Calculated properties

Task: estimate the RPA@PBEsol//r²SCAN+rVV10 result for AlMe2Cl adsorbed on bare W(110) (coverage 0.88 per nm², intact) (remark: not checked against measurements; the RPA's k-mesh may be too coarse; counts from the monomer, though the vapour can be largely dimers; at best metastable, as a reacted form is lower in r2SCAN+rVV10).
Answer: adsorption energy (negative if bound) -1.82 eV

Q: What does r²SCAN give for an O atom (bonded to 2 Ga; 3.60 Å from the defect) at an O vacancy holding one H (charge +1; as H on metal; the missing O was bonded to 3 In; nearest metals In at 2.0 Å, In at 2.1 Å, In at 2.5 Å, Ga at 3.2 Å and In at 3.5 Å) in amorphous indium gallium oxide with an atomic In:Ga ratio of 1:1 (remark: not checked against measurements; a learned potential made the glass; without the cell's charged background, about 0.2 eV higher per unit of positive charge; with the core hole its sign may differ)?
A: The initial-state chemical shift of the O 1s binding energy from its mean in the defect-free film is -0.17 eV and the initial-state O 1s core-level shift (CLS) from the same atom's binding energy in the pristine structure is 0.13 eV.

Q: What does ωB97M-V//ωB97X-D3(BJ) give for the gas-phase ion-pair dissociation e⁻ + YCl$_{2}$Br → YClBr⁺ + Cl⁻ + e⁻ (remark: not checked against measurements)?
A: The reaction threshold energy from thermochemistry at 0 K is 8.31 eV.

Task: estimate the RPA+rSE@PBEsol//r²SCAN+rVV10 result for H$_{2}$S(ads) on dehydrated amorphous SiO$_{2}$, 1.4 free OH per 100 Å², strained Si exposed (non-dissociative adsorption, θ = 0.69 nm⁻²) (remark: the same calculation in CCSD(T)-corrected RPA+rSE missed its lab check; one small patch, and a learned potential made the glass; the surface is metastable, as it has a lower form).
Answer: adsorption energy (negative if bound) -0.49 eV

Task: estimate the ωB97M-V/C-PCM//B3LYP-D4 result for Si–Si bond cleavage by aqueous HF$_{2}$⁻ at the (100)-like Si(OH)$_{2}$-Si edge site of the H-terminated Si10 cage cluster (1 M etchant, 3 more waters treated explicitly, associative channel) (remark: this method missed its lab check).
Answer: ΔG(separated reactants → product complex) at 25 °C -80.3 kJ/mol

Task: estimate the optB88-vdW//r²SCAN+rVV10 result for the reaction MoO2Cl2 → MoO2Cl* + Cl* on bare tetragonal W2N(001), of the β-Mo2N type (lateral cell area: 1.46 nm²) (remark: r2SCAN+rVV10 missed its lab check on barriers; a lower path may exist; its electronic state is in doubt; the slab has a lower form).
Answer: energy barrier with respect to the adsorbed state 0.44 eV and ΔE‡ relative to the separated reactants -5.59 eV

Q: What does B2GP-PLYP-D3(BJ)//ωB97X-D3(BJ) give for gaseous TaS2⁻ (singlet, anion of: tantalum disulfide)?
A: The S–T gap E$_{triplet}$ − E$_{singlet}$ (without ZPVE) is 0.21 eV.

Q: What does HSE06 + transition-state theory with a kT/h prefactor give for a-Al$_{2}$O$_{3}$/a-InGa$_{3}$Zn$_{2}$O$_{8}$ interface with a nearby oxygen vacancy (0.3 Å into the amorphous InGa3Zn2O8 from interface 1, total charge 0, reaction: the O vacancy + H2 → 2 H on its cations) (remark: one path at one site in one model; not checked against measurements)?
A: The log10 k$_{f}$ (k$_{f}$ in s⁻¹, ZPE-corrected) at 125 °C is -3.9 and the log10 k$_{f}$ (k$_{f}$ in s⁻¹, ZPE-corrected) at 400 °C is 3.2.

Q: What does r²SCAN+rVV10 give for tBuCOOH adsorbed on bare Cu2O(111) (non-dissociative adsorption, θ = 0.81 nm⁻²)?
A: The adsorption energy (negative if bound) is -1.76 eV.

Task: estimate the r²SCAN result for K-doped Σ9 (221)[1-10] symmetric tilt grain boundary of fcc Au (Au substitutional site, 3.1 Å off the boundary plane, 1 solute/0.77 nm²) (remark: this method missed its lab check).
Answer: solute segregation energy, referenced to a substitutional site in bulk Au (negative values favour segregation) -0.55 eV

Task: estimate the r²SCAN result for Hf$_{0.5}$Zr$_{0.5}$O$_{2}$ (polar orthorhombic Pca2₁) doped with Mg on 3.12% of the cation sublattice and charge-balanced by vacancies on 1.56% of O sites (Zr$_{16}$Hf$_{15}$MgO$_{63}$ SQS supercell, one configuration, matched to the polar phase's (111) plane at -2% biaxial strain, own lowest-energy orientation) (remark: not checked against measurements).
Answer: min(a$_{pc}$, b$_{pc}$, c$_{pc}$) 5.024 angstrom, middle pseudocubic lattice parameter 5.057 angstrom and largest pseudocubic lattice parameter 5.211 angstrom

Q: What does ωB97X-D3(BJ) give for gaseous S2Cl2⁻ (doublet, anion of: disulfur dichloride)?
A: The shortest S–Cl bond is 2.126 angstrom, the max. S-Cl bond distance is 2.699 angstrom and the sulfur–sulfur distance is 1.927 angstrom.

Task: estimate the LDA result for rutile-structured TiO$_{2}$ with Ti-site Hf substitution (1 in 8 f.u.) (coherent (101) epitaxy on MoO$_{2}$, film symmetry P1, in the basis of the undistorted rutile cell) (remark: the same calculation in PBEsol on the r2SCAN+rVV10 structure missed its lab check; for one orientation of the dopants).
Answer: optical dielectric constant ε$_{opt}$ (E ∥ a) 6.26, optical dielectric constant along the b axis 6.54 and electronic (ion-clamped) permittivity along c 8.05

Task: estimate the LAK on r²SCAN geometries result for a Zn atom (bonded to 4 O and 1 H; to 4 O without the defect; 1.92 Å from the defect) at interstitial H (charge -1; as H on metal; nearest metals Ga at 1.6 Å, Zn at 1.9 Å, Ga at 2.5 Å, Zn at 3.2 Å and Zn at 3.5 Å) in In-Ga-Zn oxide (amorphous, 1:3:6 metal atomic ratio) (remark: such values missed their lab check; a learned potential made the glass; usually not the lowest form at this charge).
Answer: zinc-67 quadrupolar coupling C_Q -18.2 MHz

Q: What does HSE06 give for the complex formed by an interstitial C atom and a substitutional Ga impurity in silicon (Si) (charge 0, spin 1/2, about C2v symmetry, nucleus: Si with 4 Si at 2.33 to 2.36 Å, 3.23 Å from the atom with the most spin, mean of 4 alike)?
A: The N↑ − N↓ in the atom's Voronoi cell is 0.033 electrons, the s-orbital spin population in the atom's PAW sphere is 0.004 electrons, the net p-electron spin within the atom's projector augmented-wave sphere is 0.011 electrons and the atomic d spin population ρ$_{d}$ (PAW sphere) is 0.001 electrons.

Q: What does r²SCAN on r²SCAN+rVV10 geometries give for a Cl atom (bonded to 3 Ir of the surface) of the adsorbed product of the step TaCl5 → TaCl4* + Cl* on bare Ir(111) (coverage 0.98 per nm²) (remark: the product may have lower forms)?
A: The Cl Bader charge (ground state) is -0.36 e, the q$_{Bader}$(Cl) with the core hole (hole charge included) is 0.01 e and the ΔN$_{Bader}$ of the adsorbate (core-hole state minus ground state, overestimates charge transfer) is 0.69.

Q: What does ωB97M-V without VV10//ωB97X-D3(BJ) give for gaseous ZnBrI (name: bromoiodozinc) (remark: not checked against measurements)?
A: The electronic contribution to the mean static polarizability is 12.2 Å3.

Q: What does r²SCAN give for an O atom (bonded to 1 In, 1 Ga and 2 Zn; 3.37 Å from the defect) at an O vacancy (charge +2; the missing O was bonded to 1 Ga and 2 Zn; nearest metals Ga at 2.5 Å, Zn at 2.8 Å, Zn at 2.9 Å, In at 3.0 Å and Ga at 3.7 Å) in low-density amorphous structure of InGaZnO$_{4}$ at 4.75 grams per cubic centimetre (remark: not checked against measurements; a learned potential made the glass; without the cell's charged background, about 0.2 eV higher per unit of positive charge; with the core hole its sign may differ)?
A: The initial-state chemical shift of the O 1s binding energy from its mean in the defect-free film is 0.21 eV and the initial-state O 1s core-level shift (CLS) from the same atom's binding energy in the pristine structure is 0.01 eV.

Q: What does r²SCAN+rVV10 give for HCl adsorbed on hydroxylated MgO(111), with 13.1 bridging OH per nm² (coverage 1.09 per nm², reacted: split into Cl (unbound) and H (on O), 1 Cl-H bond opened) (remark: not checked against measurements; other products may be lower)?
A: The adsorption energy with surface reaction, referenced to the gas-phase molecule (exothermic negative) is -1.10 eV.

Task: estimate the ωB97M-V//ωB97X-D3(BJ) result for the gas-phase dissociation AlMe2(nPr)⁺ → AlMe2 + nPr⁺ (rearranged) (remark: not checked against measurements).
Answer: dissociation energy D_0 2.26 eV

Task: estimate the scalar-relativistic r²SCAN result for the N–Ir pair (neutral atoms, isolated) (lowest state identified, negative values mean the iridium end is negative).
Answer: dipole moment at R = 0.5 Å 0.46 D, dipole moment at R = 0.6 Å -2.84 D, dipole moment at R = 0.7 Å -6.13 D, dipole moment at R = 0.8 Å -4.83 D, dipole moment at R = 0.9 Å -3.71 D and dipole moment at R = 1 Å -2.63 D

Task: estimate the RPBE on r²SCAN geometries result for an extra Mo atom in amorphous Ir45Ta55 (relaxed from the largest voids, mean over sites) (remark: not checked against measurements; a learned potential made the glass).
Answer: incorporation energy with respect to bulk Mo 0.51 eV and solution energy at the saddle point of the lowest-barrier hop, relative to bulk Mo 1.98 eV

Task: estimate the RPBE-D3//r²SCAN+rVV10 result for SiMe3Cl adsorbed on bare rutile TiO2(110) (coverage 0.87 per nm², reacted: split into SiC3H9 (on O) and Cl (on Ti), 1 Si-Cl bond opened) (remark: not checked against measurements; depends on the slab's thickness; other products may be lower).
Answer: adsorption energy with surface reaction, referenced to the gas-phase molecule (exothermic negative) -1.53 eV

Q: What does HSE06 on r²SCAN geometries give for a Ga atom (neighbours O at 1.86, 1.87 and 1.87 Å; H at 1.53 Å; nearest metal Ga at 2.95 Å; 1.53 Å from the defect) at an O vacancy holding one H (charge 0; as H on metal; the missing O was bonded to 3 Ga; nearest metals Ga at 1.8 Å, Ga at 2.0 Å, Ga at 2.1 Å, Ga at 3.2 Å and Ga at 3.4 Å) in amorphous Ga$_{2}$O$_{3}$ (a-Ga$_{2}$O$_{3}$) (remark: a learned potential made the glass; this form is never the stable one in HSE06)?
A: The s-orbital spin population in the atom's PAW sphere is 0.011 electrons, the α minus β p-electron population in the atom's PAW sphere is 0.014 electrons and the spin-up minus spin-down d occupation in the atom's PAW sphere is 0.004 electrons.